DFT results

With transition-state theory on rev-vdW-DF2//r2SCAN+rVV10 (no better than guessing on published processes), we obtain for the initial uptake of tetrakis(tert-butoxo)hafnium after the inhibitor acetylacetone (enol) (100 Pa; a layer with a one-molecule gap in each cell wherever it stays) on clean Cu(111) vs. amorphous HfO$_{2}$ with 6.7 OH/nm² (at 10 Pa precursor) (remark: this method missed its lab check on sticking probabilities; first steps on ideal surfaces, not a film's selectivity; one patch of a glass that a learned potential made; this approach missed its lab check on selectivity; uptake on Cu(111) may be too high; uptake on HfO2 is rough) an orders of magnitude by which uptake on Cu(111) is faster than on HfO$_{2}$ at 150 °C of 21.5.